Simulation summary

Compound  Case  Theory  Remark  Result
Al₂O₃ (amorphous, 7.2 surface OH per nm²)  surface Al atom (bonded to 5 O, and to O of the adsorbate; 1.8 Å below the adsorbate-free surface's top heavy atom) beside intact adsorbed 2,2,6,6-tetramethyl-3,5-heptanedione (enol), coverage = 0.45/nm2  PBEsol ΔSCF on r2SCAN+rVV10 geometries  its lab check passed, but had no case like this; one small patch, and a learned potential made the glass; the surface is metastable, as it has a lower form; its calibration, in a metal, may not carry over  Al 2p3/2 binding energy (referenced to the vacuum level of the adsorbate-free surface, calibrated to one measured line) 79.75 eV
AlN(0001) surface with three F atoms per four surface Al atoms  surface Al atom (bonded to 3 N, and to C of the adsorbate; 1.7 Å below the adsorbate-free surface's top heavy atom) beside intact adsorbed InMe3, coverage = 1.00/nm2  PBEsol ΔSCF on r2SCAN+rVV10 geometries  its lab check passed, but had no case like this; the slab has an unscreened polarization field; partly dissociated, with a bond stretched by over 18%; the slab's own field lowers the top's lines by roughly 0.55 eV against the substrate's; its calibration, in a metal, may not carry over; at best metastable, as a reacted form is lower; a bond of the surface opens  Al 2p3/2 binding energy (referenced to the vacuum level of the adsorbate-free surface, calibrated to one measured line) 79.21 eV
adsorbate-free Al(111)  surface Al atom (bonded to 7 Al, and to 2 O of the adsorbate; 0.2 Å above the adsorbate-free surface's top heavy atom) beside reacted RuO4 (split into O3Ru (on Al) and O (on Al)), coverage = 0.91/nm2  PBEsol ΔSCF on r2SCAN+rVV10 geometries  its lab check passed, but had no case like this; other products may be lower  binding energy of the Al 2p3/2 photoemission line (zero at the Fermi level, calibrated using one measured line) 73.44 eV; XPS chemical shift of Al 2p3/2 from the substrate component 0.80 eV
(2×2) adatom and rest-atom reconstruction of bare Si(111)  Al atom (in C2H6Al; bonded to 2 C, and to 2 Si of the surface) of reacted AlMe3 (split into C2H6Al (on Si) and CH3 (on Si)), coverage = 0.65/nm2  PBEsol ΔSCF on r2SCAN+rVV10 geometries  its lab check passed, but had no case like this; the real surface's full reconstruction is left out; its calibration, in a metal, may not carry over; other products may be lower  Al 2p3/2 binding energy (referenced to the vacuum level of the adsorbate-free surface, calibrated to one measured line) 76.91 eV
clean wz-ZnO(10-10) surface  Al atom (in CH3Al; bonded to C, and to 3 O of the surface) of the adsorbed product of the step AlMe2* → AlMe* + Me* (earlier: AlMe3 monomer dissociates at its bond to Me), coverage = 0.75/nm2  PBEsol ΔSCF on r2SCAN+rVV10 geometries  its lab check passed, but had no case like this; its calibration, in a metal, may not carry over; the product may have lower forms  Al 2p3/2 binding energy (referenced to the vacuum level of the adsorbate-free surface, calibrated to one measured line) 78.31 eV